DFT results

| Formula | Symmetry | Case | Functional | Remark | Result |
|---|---|---|---|---|---|
| aqueous-phase reaction of NH2O⁻ with Si(SiH3)2F-SiH3 (Si cluster model) that breaks the Si-Si bond | - | with 3 extra explicit water molecules and 1 M etchant, via an associative route | PBE0-D3(BJ)/SMD//B3LYP-D4 | this method missed its lab check; rough, as its top isn't a saddle | Gibbs energy barrier at 25 °C (largest rise from the reactants or any minimum reached first, even off the path) 66.3 kJ/mol; log10 of the Eyring rate per bond in s⁻¹ (25 °C, 1 mol/L of etchant) 1.2 |
| intermediate 1 for H3O⁺-assisted hydrolytic cleavage of the Si-N bond of SiF3-NHSiH3 (Si₃N₄ model cluster) in aqueous solution | - | 4 further explicit waters, etchant at 1 mol/L, associative path; at this point: adduct | ωB97M-V/SMD//B3LYP-D4 | - | Si-N Wiberg bond order (bond to the leaving group) 0.73; intrinsic atomic orbital charge on the central Si 1.99 e; intrinsic atomic orbital charge on the leaving N -1.18 e; Si-O Wiberg bond order (new bond) 0.53 |
| Mo2C | Pbcn | Os on Mo's site | optB86b-vdW on r²SCAN geometries | not checked against measurements | solution energy (against bulk Os and bulk Mo) 1.17 eV |
| amorphous In-Ga oxide (In:Ga = 1:2) | - | O atom (bonded to 3 In; 2.99 Å from the defect) at an O vacancy holding one H (charge -1; as H on metal; the missing O was bonded to 3 Ga; nearest metals Ga at 1.6 Å, Ga at 2.1 Å, Ga at 2.9 Å, In at 3.1 Å and In at 3.4 Å) | HSE06 on r²SCAN geometries | such values missed their lab check; a learned potential made the glass; metals trap two of the electrons, and in HSE06 such forms are almost never as stable as charge +1; includes a lasting rearrangement of the glass | quadrupole coupling C_Q of ¹⁷O 5.75 MHz |
| transition state of the gas-phase ligand exchange V(N(CH3)2)4 + AlH3 → VH(N(CH3)2)3 + AlH2(N(CH3)2) | - | doublet PES, step 1 of 2 | ωB97X-D3(BJ) | - | V-N distance (bond that the reaction breaks) 1.85 Å; V-N Mayer bond order (bond that the reaction breaks) 0.94; Al-H distance (bond that the reaction breaks) 1.58 Å; Al-H Mayer bond order (bond that the reaction breaks) 0.94; V-H distance (bond that the reaction forms) 4.26 Å; V-H Mayer bond order (bond that the reaction forms) 0.00 |
| reaction (CH3)2NNH2* → N(CH3)2* + NH2* on Mo(110) precovered with 1.1 PhMe per nm² | - | simulation cell of 1.75 nm² in the surface plane | harmonic transition-state theory on r²SCAN+rVV10//rev-vdW-DF2 | the same calculation in rev-vdW-DF2 missed its lab check on clean surfaces' barriers; may be too fast, as any rise to the separated fragments isn't counted | log10 of the forward rate constant in s⁻¹ (200 °C) 9.8; log10 of the forward rate constant in s⁻¹ (300 °C) 10.4; log10 of the forward rate constant in s⁻¹ (400 °C) 10.9 |
| β-Si3N4(0001) with 6.0 OH and 6.0 NH per nm² | - | etch step (*N)2(*NH)Si(OH) + HF(g) + NH3(g) → (*N)2(*NH)SiF + H2O(g) + NH3(g) (HF replacing OH, with NH3 as the proton's relay), 1.50 nm² cell | HSE06-D3(BJ)//r²SCAN+rVV10 with a ωB97M-V cluster correction | r2SCAN+rVV10 missed its lab check on barriers; a higher saddle may lie on the way; a lower path may exist; the saddle covers only a later part of the step; the surface is metastable, as it has a lower form | transition-state energy (relative to the separated reactants) 0.11 eV |
| Si(110) with adsorbed H covering the rest of the surface | - | band of the antisymmetric Ge-H stretch of GeH3 bonded to Si (2 modes per cell) at the reacting site after the step Ge2H6(g) → GeH3* + GeH3* (at two top atoms that face each other across a trough (bare Si and bare Si)), lateral cell size 1.3 nm² | GGA-PBEsol | not checked against measurements; the product may have lower forms | infrared intensity (per cell, field normal to the surface) 2.2 km/mol |